LDA+SOC gives TiNbMn4 (F-43m) a magnetization M of 0.33 μ_B/atom.
GGA-PBEsol predicts that CdMnTe2 (Cm) (-1% biaxial strain in the (001) plane) has a magnetization M of 0.00 μ_B/atom.
GGA-PBEsol gives Cu2TiO4 (Fd-3m) (on the lattice of Fe2TiO4) a magnetization M of 0.29 μ_B/atom.
r²SCAN gives RuCuZn2 (P42/mmc) a magnetization M of 0.14 μ_B/atom.
r²SCAN predicts that Co3Si (P63/mmc) has a magnetization M of 0.98 μ_B/atom.
HSE gives CoCuO4 (I4_1md) (at 8 GPa) a magnetization M of 0.33 μ_B/atom.
GGA-PBEsol gives MnPt2PdCo2 (P4mm) a magnetization M of 1.06 μ_B/atom.
GGA-PBEsol gives Na3CrH6 (C2/m) (-1.5% biaxial strain in the (001) plane, other dimensions held) a magnetization M of 0.30 μ_B/atom.
LDA gives UNiGa (P-62m) a magnetization M of 0.54 μ_B/atom. As measured, UNiGa (P-62m) has a saturation moment per atom of 0.433 μB (single crystal, along c).
GGA-PBEsol gives LaFeC2 (Cc) a magnetization M of 0.22 μ_B/atom.
LDA gives ZnMoF6 (R-3) a magnetization M of 0.25 μ_B/atom.
vdW-DF-cx predicts that Ir12Co2Ni (I4/m) has a magnetization M of 0.15 μ_B/atom.